[r2SCAN+D3(BJ)] Ta4MoS3Se7 (No. 160), neutral S vacancy (VS) (site 3 of 3), 45-atom simulation cell: density of electronic states g(E) within roughly 0.4 eV on either side of the Fermi level = 0.487 states/eV per atom
[hybrid DFT (HSE06)] (001)-oriented BaSnS3 surface (No. 62), d_slab = 7.3 Å: computed band gap E_g = 2.0 eV
[MACE-MPA-0 (machine-learned potential)] Mg3PtPd2Zn3 (No. 189), neutral Mg vacancy (VMg), 27-atom supercell, referenced to the pure elements: defect formation energy = 1.3 eV
[DFT (PBEsol)] (001)-oriented YRe4Si2 surface (No. 136), d_slab = 6.2 Å: density of electronic states g(E) within roughly 0.2 eV on either side of the Fermi level = 0.728 states/eV per atom
[DFT (PBEsol)] (100)-oriented Ti4TaN4 surface (No. 87), d_slab = 6.6 Å: γ_surf = 2.6 J/m2
[EAM (force field)] Ta12MoW5 (No. 8), middle dopant pair: pair interaction energy (negative = attractive) = 0.000 eV
[AK13] Ag2ZnCl4 (No. 82): computed largest eigenvalue gap in the neighborhood of the Fermi level = 4.207 eV, computed HOMO-LUMO gap = 4.207 eV
[WC] CaMgS2 (No. 63): reciprocal of the direction-averaged inverse hole effective mass = 0.507 m0
[DFT (r2SCAN)] (100)-oriented Co2NiB surface (No. 82), d_slab = 8.4 Å: average nearest-neighbor distance ⟨d_NN⟩ = 2.046 Å, extent of the slab's atomic coordinates along the surface normal = 7.685 Å, shortest interatomic distance = 1.963 Å
[DFT (r2SCAN)] Fe6AlSi (No. 123), Ga at the Si position (GaSi), 1 out of 4: a = 3.619 Å, length of lattice vector c = 7.239 Å, ⟨d_NN⟩ (dopant site, 12-fold coordination) = 2.562 Å, volume change per atom = 0.509 %
[PET-OMAD-S (machine-learned potential)] Ge5Si2C9 (P1), Sb substituting for Ge (site 2 of 5), 1 in 15: substitution energy = 1.6 eV
[HISS] (11-20)-oriented delafossite ScCuO2 surface (No. 166), d_slab = 4.8 Å: electron affinity (EA) = 1.4 eV
[DFT (r2SCAN)] LaH2Cl, neutral H vacancy (6-fold site) in a sheet, 72-atom cell, from the pure elements: defect formation energy = 1.1 eV
[hybrid DFT (HSE06)] ThSi2-type YSi2 (I41/amd): density of electronic states g(E) within roughly 0.4 eV on either side of the Fermi level = 0.354 states/eV per atom
[DFT (r2SCAN)] orthorhombic copper zinc silicon sulfide, Ga at the Zn position (GaZn), 1 out of 4: cell spin magnetic moment = 1 μ_B, largest local magnetic moment (spin contribution) = 0.242 μ_B
[DFT (PBEsol)] (100)-oriented Mg3S2Se surface (No. 71), d_slab = 7.4 Å: electron affinity (EA) = 3.6 eV
[DFT (r2SCAN)] Nb4Mo2SiGe3 (No. 38): atomic volume = 16 A^3/atom
[vdW-DF2] Ti6NbBi (No. 38): atomic volume = 19 A^3/atom
[r2SCAN+rVV10] (110)-oriented NbNi2Al surface (No. 123), d_slab = 9.8 Å: electron work function = 4.5 eV
[hybrid DFT (HSE06)] Rb2NbF6 (No. 164), O at the F position (OF), x_O = 8.33%: density of electronic states g(E) within roughly 0.4 eV on either side of the Fermi level = 0.218 states/eV per atom
[HSE03] W7MoN8 (No. 3): density of electronic states g(E) within roughly 0.4 eV on either side of the Fermi level = 0.446 states/eV per atom
[PET-OMat-S+D3(BJ) (machine-learned potential)] In5Ga3Se6S2 (P3m1): bulk elastic modulus = 30 GPa
[mTASK] MnB3 (No. 12): density of electronic states g(E) within roughly 0.4 eV on either side of the Fermi level = 0.184 states/eV per atom, electron spin polarization in an energy window around E_F = 7.01 %, largest local magnetic moment (spin contribution) = 2.062 μ_B
[r2SCAN+rVV10] In5GaSe3S3 (No. 156), Pb at the Ga position (PbGa), 1 out of 4 (remark: doubtful: the moment doesn't fit the electron count, so bands are partly filled on this k-mesh): cell spin magnetic moment = 0.559 μ_B, largest local magnetic moment (spin contribution) = 0.067 μ_B